Calculated properties

At the DFT-r2SCAN level, monoclinic W2Rh3Pt3 (space group Pm, #6) shows a bulk modulus of 306 GPa.